Computed values

| Compound | Space group | System | Theory | Computed E$_{g}$ [eV] |
|---|---|---|---|---|
| trigonal NbSi$_{4}$C$_{5}$ | #156 | - | PBE | 0.00 |
| tetragonal SnMgO$_{2}$ | #99 | at 4 GPa | HSE06@PBE | 1.60 |
| hexagonal Na$_{6}$SbBi | #187 | - | r2SCAN | 0.52 |
| trigonal Sc$_{2}$LuN$_{3}$ | #164 | - | PBE | 0.00 |